PET-MAD-S 1.6 (machine-learned potential) predicts that Cu2Pb2PBi3 (C2) has a softest optical mode frequency at q = 0 (negative if unstable) of 26.15 1/cm.
PET-OMat-S (machine-learned potential) predicts that Ti2AlN (P63/mmc) (-1.6% uniaxial strain along [0001]) has a ΔE vs. the undeformed cell of 2.631 meV/atom and a uniaxial stress σ (positive in tension) of -3.937 GPa.
MS-PBEl predicts that Co2Np (Fd-3m) has a magnetization M of 0.60 μB/atom.
r²SCAN gives CsBi2NbSe6 (C2/m) (remark: doubtful) a harmonic mean of the directional hole effective masses of 0.556 mₑ.